Relaxed structures from a DFT study of S at the Σ7 (0001) twist grain boundary in hcp Ru

They can include metastable forms and reference structures, such as a clean host or a free molecule. Learned potentials proposed many of the starting structures, and made any amorphous part.

A slab (Ru251S), relaxed in r2SCAN with the first 42 atoms held:
252
Lattice="12.3917 0 0 -6.1959 10.7316 0 0 0 36.44" pbc="T T F"
Ru -0.404 1.616 17.037
Ru 4.999 2.562 17.022
Ru 7.678 3.186 17.038
Ru 5.791 5.193 17.037
Ru -1.197 6.139 17.022
Ru 1.482 6.764 17.038
Ru -0.404 8.771 17.037
Ru 4.999 9.717 17.022
Ru -4.714 10.341 17.038
Ru 4.094 0.047 17.108
Ru 6.776 0.592 17.065
Ru 9.41 1.075 17.054
Ru 2.312 2.092 17.068
Ru 10.29 3.625 17.108
Ru 0.58 4.17 17.065
Ru 3.214 4.652 17.054
Ru 8.508 5.67 17.068
Ru 4.094 7.202 17.108
Ru 6.776 7.747 17.065
Ru -2.982 8.229 17.054
Ru 2.312 9.247 17.068
Ru 2.089 3.521 19.33
Ru 8.285 7.098 19.33
Ru 2.089 10.676 19.33
Ru 5.636 0.456 19.384
Ru 2.968 0.955 19.371
Ru 0.403 1.478 19.4
Ru 10.098 1.994 19.373
Ru 7.394 2.418 19.402
Ru 4.719 3.048 19.416
Ru -0.56 4.034 19.384
Ru 9.164 4.532 19.371
Ru 6.599 5.055 19.4
Ru 3.901 5.571 19.373
Ru 1.198 5.995 19.402
Ru -1.477 6.625 19.416
Ru 5.636 7.611 19.384
Ru 2.968 8.11 19.371
Ru 0.403 8.633 19.4
Ru -2.294 9.148 19.373
Ru -4.998 9.573 19.402
Ru 4.719 10.202 19.416
S -1.214 6.189 4.851
Ru -2.471 5.099 6.439
Ru 0.357 5.644 6.439
Ru -1.528 7.82 6.441
Ru 8.221 0.051 6.503
Ru 10.869 0.567 6.507
Ru 1.145 1.089 6.505
Ru 3.808 1.586 6.503
Ru 6.459 2.108 6.505
Ru 9.113 2.622 6.5
Ru -0.612 3.069 6.51
Ru 2.034 3.639 6.497
Ru 4.679 4.139 6.505
Ru 7.346 4.652 6.5
Ru 2.904 6.185 6.5
Ru 5.583 6.697 6.504
Ru 8.176 7.228 6.509
Ru 1.187 8.27 6.511
Ru 3.808 8.733 6.506
Ru 6.465 9.266 6.507
Ru -3.273 9.757 6.5
Ru -0.629 10.275 6.5
Ru 6.753 0.57 8.548
Ru -0.328 1.582 8.547
Ru 2.328 2.1 8.548
Ru 4.982 2.613 8.54
Ru -2.099 3.638 8.543
Ru 0.556 4.149 8.541
Ru 5.867 5.168 8.546
Ru 8.526 5.677 8.543
Ru 1.439 6.699 8.54
Ru 6.746 7.728 8.548
Ru -2.979 8.233 8.542
Ru -0.33 8.743 8.54
Ru 2.335 9.259 8.548
Ru 4.982 9.768 8.55
Ru -4.754 10.281 8.549
Ru 4.097 0.058 8.553
Ru 9.407 1.079 8.55
Ru 7.638 3.123 8.55
Ru 3.213 4.658 8.55
Ru -1.213 6.19 8.566
Ru 4.101 7.211 8.553
Ru 8.227 0.059 10.676
Ru 10.882 0.57 10.691
Ru 1.147 1.079 10.687
Ru 3.801 1.592 10.678
Ru 6.455 2.101 10.684
Ru 9.116 2.615 10.675
Ru -0.624 3.124 10.693
Ru 2.028 3.635 10.666
Ru 4.686 4.146 10.685
Ru 7.344 4.66 10.678
Ru -2.394 5.168 10.676
Ru 0.259 5.679 10.683
Ru 2.914 6.191 10.674
Ru 5.57 6.703 10.682
Ru 8.226 7.212 10.687
Ru -1.509 7.722 10.684
Ru 1.147 8.235 10.698
Ru 3.8 8.744 10.684
Ru 6.457 9.255 10.69
Ru -3.278 9.764 10.675
Ru -0.624 10.277 10.672
Ru 4.098 0.059 12.846
Ru 6.753 0.572 12.835
Ru 9.403 1.083 12.838
Ru -0.336 1.593 12.834
Ru 2.329 2.104 12.836
Ru 4.985 2.611 12.829
Ru 7.64 3.135 12.832
Ru -2.099 3.636 12.842
Ru 0.559 4.148 12.83
Ru 3.209 4.66 12.836
Ru 5.859 5.17 12.832
Ru 8.523 5.679 12.832
Ru -1.21 6.187 12.84
Ru 1.444 6.71 12.828
Ru 4.098 7.212 12.847
Ru 6.752 7.726 12.836
Ru -2.986 8.239 12.833
Ru -0.337 8.749 12.828
Ru 2.328 9.259 12.838
Ru 4.986 9.764 12.832
Ru -4.752 10.29 12.834
Ru 8.225 0.056 14.926
Ru 2.029 3.634 14.924
Ru 8.224 7.21 14.927
Ru 10.871 0.56 14.967
Ru 1.135 1.102 14.962
Ru 3.794 1.585 14.96
Ru 6.476 2.104 14.961
Ru 9.117 2.616 14.968
Ru -0.621 3.139 14.964
Ru 4.674 4.136 14.966
Ru 7.33 4.678 14.96
Ru -2.403 5.163 14.957
Ru 0.28 5.681 14.957
Ru 2.92 6.192 14.968
Ru 5.575 6.716 14.963
Ru -1.521 7.715 14.963
Ru 1.135 8.256 14.963
Ru 3.792 8.74 14.962
Ru 6.477 9.258 14.962
Ru -3.274 9.769 14.968
Ru -0.622 10.293 14.96
Ru 1.523 0.433 21.477
Ru 11.258 0.98 21.477
Ru 8.605 1.47 21.476
Ru 5.921 1.98 21.47
Ru 3.269 2.495 21.48
Ru 0.628 3.01 21.468
Ru 10.358 3.518 21.513
Ru 7.722 4.01 21.479
Ru 5.061 4.556 21.476
Ru 2.409 5.047 21.476
Ru -0.273 5.558 21.485
Ru -2.924 6.069 21.476
Ru 6.826 6.587 21.468
Ru 4.162 7.094 21.513
Ru 1.522 7.586 21.477
Ru -1.133 8.134 21.475
Ru -3.786 8.623 21.477
Ru 5.921 9.135 21.471
Ru 3.27 9.646 21.477
Ru 0.628 10.162 21.472
Ru -2.033 10.671 21.512
Ru 5.642 0.447 23.601
Ru 2.988 0.963 23.601
Ru 0.341 1.471 23.605
Ru 10.068 1.985 23.604
Ru 7.411 2.488 23.605
Ru 4.755 3.012 23.607
Ru 2.102 3.519 23.606
Ru -0.555 4.025 23.601
Ru 9.184 4.54 23.616
Ru 6.536 5.048 23.605
Ru 3.873 5.561 23.604
Ru 1.215 6.064 23.606
Ru -1.44 6.59 23.607
Ru -4.093 7.095 23.591
Ru 5.643 7.602 23.599
Ru 2.987 8.117 23.601
Ru 0.339 8.624 23.622
Ru -2.321 9.14 23.604
Ru -4.982 9.643 23.604
Ru 4.755 10.165 23.605
Ru 2.102 10.673 23.591
Ru 1.512 0.457 25.749
Ru 5.938 1.984 25.749
Ru 5.937 9.139 25.747
Ru 11.248 0.962 25.753
Ru 8.592 1.475 25.757
Ru 3.279 2.499 25.762
Ru 0.619 3.013 25.759
Ru -2.022 3.518 25.767
Ru 7.71 4.031 25.757
Ru 5.05 4.54 25.75
Ru 2.393 5.056 25.762
Ru -0.259 5.563 25.762
Ru -2.907 6.078 25.76
Ru 6.825 6.583 25.753
Ru 4.166 7.096 25.766
Ru 1.511 7.598 25.754
Ru -1.148 8.111 25.756
Ru -3.799 8.627 25.76
Ru 3.277 9.65 25.754
Ru 0.625 10.161 25.761
Ru -2.028 10.672 25.763
Ru 5.645 0.454 27.891
Ru 2.992 0.964 27.885
Ru 0.331 1.468 27.889
Ru 10.067 1.973 27.89
Ru 7.411 2.498 27.891
Ru 4.758 3.005 27.892
Ru 2.095 3.523 27.889
Ru -0.547 4.072 27.894
Ru 9.19 4.545 27.89
Ru 6.524 5.047 27.887
Ru 3.884 5.567 27.889
Ru 1.176 6.059 27.898
Ru -1.403 6.558 27.903
Ru -4.1 7.1 27.886
Ru 5.658 7.605 27.878
Ru 2.993 8.121 27.887
Ru 0.331 8.62 27.893
Ru -2.333 9.146 27.89
Ru -4.985 9.664 27.88
Ru 4.75 10.149 27.881
Ru 2.099 10.679 27.884
Ru 1.505 0.483 29.93
Ru 11.257 0.949 29.923
Ru 8.605 1.507 29.933
Ru 5.935 1.987 29.934
Ru 3.281 2.504 29.94
Ru 0.62 2.961 29.917
Ru 10.344 3.471 29.918
Ru 7.717 4.028 29.939
Ru 5.022 4.54 29.931
Ru 2.447 5.063 29.916
Ru -2.954 6.101 29.916
Ru 6.851 6.578 29.931
Ru 4.178 7.113 29.926
Ru 1.557 7.626 29.916
Ru -1.176 8.16 29.916
Ru -3.818 8.634 29.924
Ru 5.936 9.139 29.929
Ru 3.261 9.628 29.93
Ru 0.618 10.155 29.94
Ru -2.011 10.65 29.935
